non-polar orthorhombic (Pbcn) HfO2 with Sc on 6.25% of the cation sites and W on 3.12% of the cation sites, stress-free, one quasi-random Hf29Sc2WO64 cell
functional: LDA
remark: not checked against measurements
energy relative to the polar Pca21 phase: 110.5 meV per formula unit

α-Al2O3, Rh-on-Al substitution (Rh_Al), charge +2, spin 1, about C1 symmetry, nucleus: O with 4 Al at 1.85 to 2.02 Å, 3.48 Å from the atom with the most spin, mean of 2 alike
functional: DD-PBE0 on HSE06 geometries
isotropic ¹⁷O hyperfine coupling a: -1.82 MHz
axial ¹⁷O hyperfine coupling b (A∥ = a + 2b): -1.73 MHz
quadrupole coupling eQVzz/h of ¹⁷O: 2.17 MHz
net spin on the atom (in its Voronoi cell): 0.016 electrons

wurtzite ZnO, In-on-Zn substitution next to an O vacancy (In_Zn–V_O), energetically preferred configuration in each charge state
functional: r²SCAN
remark: the pair may not be bound; its two charges lie on unlike sites or axes; one charge would lose its carrier to a band; not checked against measurements
transition level above valence band (+3/+1): -0.18 eV
pressure coefficient of the transition level's height above the valence band (+3/+1): -74 meV/GPa
pressure coefficient of the transition level's depth below the conduction band (+3/+1): 84 meV/GPa

(101) face of alpha-cristobalite SiO2 carrying 4.9 hydroxyls per square nanometre as single silanols, C atom (in CHO2Ru; bonded to H and 2 O) of the adsorbed product of the step O-Ru(C5H5)* + HCOOH → O-Ru(O2CH)* + CpH (earlier: RuCp2 binds at O-H and loses Cp as CpH), coverage 0.61 × 10¹⁴ cm⁻²
functional: r²SCAN on r²SCAN+rVV10 geometries
remark: the product may have lower forms; less sure, as electrons probably drifted into a level that the hole pulls down
Bader charge of C (with the core hole, counting its charge): 0.40 e
local spin moment of C (with the core hole): -0.12 μB
adsorbate's gain of Bader electrons with the core hole (which overstates the charge transfer): 0.30